Simulation summary

Compound	Case	Method	Remark	Polar displacement in the film's middle as a share of the bulk's (along the bulk's direction) [%]	Polar displacement of the cations relative to the anions in the film's middle (in-plane magnitude) [Å]	Polar displacement of the cations relative to the anions in the film's middle (out-of-plane magnitude) [Å]
freestanding (110)-oriented ZrO2 thin film 8 cation layers thick, cut from the ferroelectric orthorhombic Pca2_1 phase	polar axis c, with 3 × (O replaced by NH) on each face per 37 Å² cell	r2SCAN+rVV10	not checked against measurements	80	0.232	0.003